Computed values

[B2GP-PLYP-D3(BJ)//ωB97X-D3(BJ)] gas-phase dissociative electron attachment e⁻ + Sc(NH2)(OiPr)2 → Sc(OiPr)2⁻ + NH2 (remark: not checked against measurements): thermochemical threshold energy at 0 K = 3.58 eV
[ωB97M-V//ωB97X-D3(BJ)] gas-phase dissociative electron attachment e⁻ + Zr(OMe)4(NHMe2) → Zr(OMe)3(NHMe2) + OCH3⁻ (remark: not checked against measurements): thermochemical threshold energy at 0 K = 3.37 eV
[r²SCAN-D4//ωB97X-D3(BJ)] gas-phase dissociative electron attachment e⁻ + Ru(CO)4(py) → Ru(CO)3(py)⁻ + CO, py: pyridine (remark: not checked against measurements): thermochemical threshold energy at 0 K = 0.02 eV
[ωB97M-V//ωB97X-D3(BJ)] the gas-phase dissociative ionization e⁻ + Zn(SMe)2 → Zn(SMe) + SMe⁺ (rearranged) + 2 e⁻ (remark: not checked against measurements): thermochemical threshold energy at 0 K = 11.14 eV
[CCSD(T)//ωB97X-D3(BJ)] gas-phase dissociative ionization e⁻ + ZnCpCl → ZnCp⁺ + Cl + 2 e⁻ (remark: not checked against measurements): thermochemical threshold energy at 0 K = 11.89 eV
[B2GP-PLYP-D3(BJ)//ωB97X-D3(BJ)] gas-phase ion-pair formation e⁻ + VCl3(OSiMe3) → VCl2(OSiMe3)⁺ + Cl⁻ + e⁻ (remark: not checked against measurements): thermochemical threshold energy at 0 K = 7.75 eV
[B2GP-PLYP-D3(BJ)//ωB97X-D3(BJ)] gas-phase dissociative ionization e⁻ + NiCl2(tmeda) → NiCl2 + tmeda⁺ + 2 e⁻, tmeda: tetramethylethylenediamine (remark: not checked against measurements): thermochemical threshold energy at 0 K = 9.52 eV
[CCSD(T)//ωB97X-D3(BJ)] gas-phase ion-pair formation e⁻ + YCl2(NEt2) → YCl(NEt2)⁺ (rearranged) + Cl⁻ + e⁻ (remark: not checked against measurements): thermochemical threshold energy at 0 K = 7.39 eV